Computed values

According to PBEsol + spin-orbit coupling, Al₃Au₄MgSr₂ in P4̄m2, #115 has an electron phonon coupling lambda of 0.60, a three lowest branches share of lambda of 39 %, a superconducting temperature of 1.1 K, a superconducting temperature anisotropic of 1.2 K, a superconducting temperature by McMillan's formula of 1.4 K and a superconducting temperature by Allen and Dynes formula of 1.5 K.

According to r²SCAN and PBEsol, BiGdO₄ in C2/c, #15 has a strongest infrared line of 472 cm-1, a strongest infrared line's intensity of 766 km/mol, a total infrared intensity of 4534 km/mol and a highest polar longitudinal frequency of 627 cm-1.

At the HSE06 + spin-orbit coupling level, holes in La2SiO4(CN2) in P21/c shows a Seebeck coefficient at 900 K (doping 1e+18 per cm³) of 792 μV/K, a Seebeck coefficient at 900 K (doping 1e+19 per cm³) of 594 μV/K, a Seebeck coefficient at 900 K (doping 1e+20 per cm³) of 396 μV/K and a Seebeck coefficient at 900 K (doping 1e+21 per cm³) of 202 μV/K.

According to r²SCAN and r²SCAN+rVV10, ordered In₀.₅Al₀.₅As in R3m, #160 has a refractive indices for light polarised (across c) of 3.125 and a refractive indices for light polarised (along c) of 3.146.

At the r²SCAN + spin-orbit coupling level, holes in LaAsO₄ in I4₁/a, #88 (remark: The holes are so heavy that they may hop rather than move in bands, which the calculation assumes) shows a Seebeck coefficient at 900 K (doping 1e+18 per cm³) of 914 μV/K, a Seebeck coefficient at 900 K (doping 1e+19 per cm³) of 715 μV/K, a Seebeck coefficient at 900 K (doping 1e+20 per cm³) of 517 μV/K and a Seebeck coefficient at 900 K (doping 1e+21 per cm³) of 318 μV/K.

According to r2SCAN, the inner-shell 4f electrons of Hg atoms in HgCa₃ in Pnma, #62 (reference: mercury, in space group 166) has a binding energy from the Fermi level of 99.99 eV, a binding energy shift of 0.09 eV, an initial state part of the shift of 0.52 eV and a screening part of the shift of -0.43 eV.

At the r2SCAN level, ZnAs in P1̄, #2 shows a vibrational free energy (50 K) of 27 meV/atom, a vibrational free energy (100 K) of 21 meV/atom, a vibrational free energy (200 K) of -2 meV/atom, a vibrational free energy (298 K) of -36 meV/atom, a vibrational free energy (600 K) of -185 meV/atom and a vibrational free energy (1000 K) of -441 meV/atom.

At the r2SCAN level, Ti₃N in P6₃22, #182 shows a plasma energy (a) of 1.3 eV and a plasma energy (c) of 2.6 eV.